DFT results

Q: What does transition-state theory on optB88-vdW//r2SCAN+rVV10 give for tricarbonyl(trimethylenemethane)ruthenium adsorbed on a full inhibitor layer of butylphosphonic acid (bound by BuPO3H2 + OH* → PC4H10O3* + H2O; 0.7 per nm²) on methylated amorphous SiO2 (a model of SiOCH), with 2.8 Si-CH3 and 1.4 OH per nm² (1.45 nm² cell, gas at 10 Pa) (remark: not checked against measurements; one patch of a glass that a learned potential made; the slab may have a lower form; with estimated vibrations)?
A: The log10 of the equilibrium fractional coverage by the intact molecule, ignoring reactions (250 °C) is -7.0.